Simulation summary

1. ThOsGe3 in I4mm: r²SCAN atomic volume 19.7 Å³/atom